Calculations on a neutral germanium-on-tantalum antisite defect (14-fold site) in Ta3Hf2Ge4 (space group P21/c, no. 14) (relative to the pure elements, supercell of 36 atoms) with PET-OMat-S (machine-learned potential) yield an E_f of 4.0 eV.